{"compound": "SSc4Se3Te2", "system": "2D sheet", "method": "HSE06", "ionization potential (IP) [eV]": 5.91}